Simulation summary

1. SbVSe4, sheet, -0.8% uniaxial strain in its plane, at right angles to a shortest lattice vector: PBEsol transverse strain in the plane 0.810 %
2. VReSe2S2, two-dimensional structure, +1% in-plane uniaxial strain perpendicular to the shortest lattice vector: PBE transverse strain in the plane -0.217 %
3. ordered WSe1.5Te0.5, two-dimensional structure, +3% in-plane uniaxial strain perpendicular to the shortest lattice vector: PBEsol transverse strain in the plane -0.439 %
4. MoReS2Se2, two-dimensional structure, +4.5% in-plane uniaxial strain perpendicular to the shortest lattice vector: PBEsol transverse strain in the plane -0.660 %
5. TiSnSSe3, two-dimensional structure, uniaxial strain of -1% parallel to the shortest primitive vector: PBE transverse strain in the plane 0.242 %
6. ordered YCI0.5Br0.5, two-dimensional structure, uniaxial strain of +2% parallel to the shortest primitive vector: PBE transverse strain in the plane -0.221 %
7. WSeTe, two-dimensional structure, uniaxial strain of +0.5% parallel to the shortest primitive vector: PBEsol transverse strain in the plane -0.086 %
8. ordered Sb2Se2.5S0.5, two-dimensional structure, +0.8% in-plane uniaxial strain perpendicular to the shortest lattice vector: PBEsol transverse strain in the plane -0.104 %
9. ordered Hf0.5Zr0.5S2, two-dimensional structure, +3% in-plane uniaxial strain perpendicular to the shortest lattice vector: PBE transverse strain in the plane -0.490 %
10. TiNI, sheet, +2% uniaxial strain along a shortest lattice vector: PBEsol transverse strain in the plane -0.478 %
11. InSe, two-dimensional structure, uniaxial strain of +2% parallel to the shortest primitive vector: PBEsol transverse strain in the plane -0.157 %
12. ordered MoSe0.5S1.5, two-dimensional structure, uniaxial strain of +0.8% parallel to the shortest primitive vector: PBEsol transverse strain in the plane -0.184 %
13. In8Te2Se5S, sheet, +1.5% uniaxial strain in its plane, at right angles to a shortest lattice vector: PBEsol transverse strain in the plane -0.397 %
14. ordered NbSe0.5Te1.5, two-dimensional structure, uniaxial strain of +0.8% parallel to the shortest primitive vector: PBEsol transverse strain in the plane -0.195 %
15. ordered W0.5Mo0.5S2, two-dimensional structure, -0.75% in-plane uniaxial strain perpendicular to the shortest lattice vector: PBE transverse strain in the plane 0.173 %
16. ordered Sn0.5Ge0.5Se0.5Te0.5, two-dimensional structure, uniaxial strain of +1.6% parallel to the shortest primitive vector: rev-vdW-DF2 transverse strain in the plane -1.355 %
17. AlTaSe2Te2, two-dimensional structure, uniaxial strain of -3% parallel to the shortest primitive vector: PBEsol transverse strain in the plane 0.674 %
18. As4P3Br3, two-dimensional structure, uniaxial strain of +1.2% parallel to the shortest primitive vector: PBE transverse strain in the plane -0.035 %
19. BiTaSe4, two-dimensional structure, +0.5% in-plane uniaxial strain perpendicular to the shortest lattice vector: PBE transverse strain in the plane -0.167 %
20. HfSnS4, sheet, +3% uniaxial strain along a shortest lattice vector: PBEsol transverse strain in the plane -0.763 %
21. ordered Zr0.5Ti0.5SSe, two-dimensional structure, +2% in-plane uniaxial strain perpendicular to the shortest lattice vector: PBEsol transverse strain in the plane -0.377 %
22. HfVSe2Te2, two-dimensional structure, uniaxial strain of +1% parallel to the shortest primitive vector: PBE transverse strain in the plane -0.293 %
23. ordered Hf0.5Zr0.5Se2, two-dimensional structure, uniaxial strain of +1.5% parallel to the shortest primitive vector: PBEsol transverse strain in the plane -0.300 %